Computed values

compound, space group, case, functional, remark, result
Mo2P3, P-6m2, "neutral V(Mo), calculated in a cell of 35 atoms", DFT-PBEsol, -, density of states within about 0.4 eV of the Fermi level 0.298 states/eV per atom
AlCu2Ti, P2/m, "neutral V(Cu) (next to 4 Al, 6 Cu and 2 Ti), calculated in a cell of 36 atoms", DFT-PBEsol, -, density of states within about 0.4 eV of the Fermi level 0.781 states/eV per atom
ordered TiNbGe3.5Si0.5, C2, -, DFT (LDA), -, density of states within about 0.4 eV of the Fermi level 0.364 states/eV per atom
Ga3GeSr2Zn4, C222, "neutral Ga(Zn) (site 3 of 3), calculated in a cell of 30 atoms", DFT-r2SCAN, -, density of states within about 0.4 eV of the Fermi level 0.320 states/eV per atom
Ag15Au6Ni2Zn10, Cm, closely spaced impurity pair, vdW-DF2, -, density of states within about 0.4 eV of the Fermi level 0.346 states/eV per atom
AgBr3ClRb2, Amm2, "neutral V(Rb), calculated in a cell of 28 atoms", DFT-PBEsol, -, density of states within about 0.4 eV of the Fermi level 0.336 states/eV per atom
Ag2Al4Ga, R-3m, "Pb(Ag), substituted fraction x = 1/8", r²SCAN+SOC, -, density of states within about 0.4 eV of the Fermi level 0.304 states/eV per atom
NbW4S8Se2, Cm, "neutral W-on-Se antisite (site 1 of 2), 30-atom cell", rVV10, "doubtful: the average over energy may be far from the value at the Fermi level itself, and can even change the other way", density of states within about 0.4 eV of the Fermi level 0.270 states/eV per atom
Nb4WSe10, Cm, "neutral Nb vacancy (site 4 of 4), 45-atom cell", r²SCAN+rVV10, -, density of states within about 0.4 eV of the Fermi level 0.573 states/eV per atom
V6SnGe, Pm-3, -, BEEF-vdW, -, density of states within about 0.4 eV of the Fermi level 1.371 states/eV per atom
Al6CaCu6, C2/m, -, DFT-PBEsol, -, density of states within about 0.4 eV of the Fermi level 0.287 states/eV per atom
GeS5Sc5, C2/m, -, v2-sregTM, -, density of states within about 0.4 eV of the Fermi level 0.224 states/eV per atom
ordered Ba0.25Sr0.75Ir, Pm, -, BEEF-vdW, -, density of states within about 0.4 eV of the Fermi level 0.607 states/eV per atom; energy of mixing from BaIr and SrIr in the Pnma structure 4.262 meV/atom
Ir3Rh, P4/mmm, -, HISS, -, density of states within about 0.4 eV of the Fermi level 0.690 states/eV per atom
Ag9In5, P3m1, "Al(In) (site 2 of 5), doped with 6.67% aluminum", OFR2, -, density of states within about 0.4 eV of the Fermi level 0.331 states/eV per atom
Au9Mg2Zn, P4/mmm, "neutral B(i), calculated in a cell of 24 atoms", r²SCAN+SOC, -, density of states within about 0.4 eV of the Fermi level 0.274 states/eV per atom